Simulation summary

crystal, symmetry, system, functional, remark, result, experiment
hexagonal RhTeI, P63mc, -, vdW-DF-cx, -, mean atomic volume 26.8 Å^3/atom, -
GdOF, Pnma, -, DFT (PBE), -, ρ_calc 8.01 g/cm3; decomposition energy ΔE_d (compound minus competing phases) 53 meV/atom; energy of cohesion 6.40 eV atom⁻¹, GdOF (phase not stated): density 7.67 g/cm³
CaYRh2O6, Amm2, -, r2SCAN meta-GGA, -, ΔH_f -2.17 eV atom⁻¹, -
Cr2UO6, P-31m, -, r2SCAN meta-GGA, -, μ_0M (r2SCAN) 0.00 T, -
rhombohedral Mn3O(CN2)2, R-3m, -, r2SCAN meta-GGA, -, calculated direct gap E_g^dir 2.13 eV, -
monoclinic MoBr4, P2/c, -, r2SCAN+rVV10, the magnetic order is undecided, total magnetic moment per atom 0.40 μ_B/atom, -
BeScAlS4, Pnma, -, r2SCANh, -, ΔH_f -1.59 eV atom⁻¹, -
HfZrSi4, Amm2, -, r2SCAN meta-GGA, -, mean atomic volume 16.5 Å^3/atom, -
Gd2CuO4, I4/mmm, -, r2SCAN meta-GGA, -, total magnetic moment per atom 0.00 μ_B/atom, -
tetragonal Fe4Rh, I4/m, -, r2SCAN meta-GGA, -, ρ_calc 8.75 g/cm3; decomposition energy ΔE_d (compound minus competing phases) 7 meV/atom; energy of cohesion 4.95 eV atom⁻¹; density of states at the Fermi energy 0.44 per eV per atom, -
orthorhombic TcAlSi, Fdd2, -, r2SCAN meta-GGA, -, ΔH_f -0.63 eV atom⁻¹, -
monoclinic BaAu2Se2, C2/m, -, r2SCAN+rVV10, -, mean atomic volume 27.3 Å^3/atom, -
PbAu2Se2, I41/amd, -, HSE06 hybrid DFT, -, calculated electronic band gap 1.36 eV, -
rhombohedral MgAl2Se4, R-3m, -, HSE06 with spin-orbit coupling, -, calculated electronic band gap 2.02 eV, -
tetragonal Tl2Pb2Te3, I-4, pair: Pb Tl, a learned potential, -, "lowest energy to swap two atoms with a machine-learned force field (MLFF-optimized cells, not reoptimized by DFT) 0.12 eV; ΔE of the lowest-energy other atomic arrangement vs. the reference crystal by machine-learning force field (minimal cells, or any cell if clearly more stable than the reference, MLFF-relaxed and not DFT-relaxed) -6 meV/atom", -
orthorhombic Cs5AgTe2Se, Cccm, -, r2SCAN meta-GGA, -, total magnetic moment per atom 0.00 μ_B/atom, -
tetragonal Cs2MgI2Br2, I4/mmm, temperature: 300, "Boltzmann equation in PET-MAD, on a structure that the potential relaxed and DFT didn't", -, "fractional contribution of the wave-like channel to κ_ph at T = 300 K from the BTE using a machine-learning potential (MLP) 15 %; MLIP-BTE ratio of four-phonon to total scattering for heat-conducting modes at T = 300 K 17 %; phonon mean free path at 50% cumulative lattice thermal conductivity at 300 K (BTE, machine-learning potential) 5.8 nm", -
orthorhombic Lu2CrFeSi4, Amm2, no spin, r2SCAN meta-GGA, -, ρ_calc 7.41 g/cm3; energy of cohesion 4.82 eV atom⁻¹; density of states at the Fermi energy 1.31 per eV per atom, -
Ga3Al, Pmn21, -, r2SCAN meta-GGA, -, total magnetic moment per atom 0.00 μ_B/atom, -
tetragonal CaPb4Te5, I4/mmm, -, HSE06 hybrid DFT, -, calculated direct gap E_g^dir 1.44 eV, -
tetragonal URhPtGaSi, P4/nmm, -, r2SCAN meta-GGA, -, maximum local moment m_max 2.35 μ_B; spontaneous magnetization 0.00 T; abs(P(E_F)) 0.0 %; energy of the lowest non-ferromagnetic order relative to the ferromagnetic state -44 meV per magnetic atom, -
tetragonal TbPd4In3, P4/mmm, -, DFT (PBE), -, mean atomic volume 19.0 Å^3/atom, -
tetragonal Mn2NiHg2, I4/mmm, -, r2SCAN meta-GGA, -, modulus of rigidity 13 GPa; elastic modulus (E) 37.1 GPa, -
rhombohedral Fr2Ac3SbPo4, R-3m, -, r2SCAN+rVV10, -, ρ_calc 7.38 g/cm3; decomposition energy ΔE_d (compound minus competing phases) 4 meV/atom, -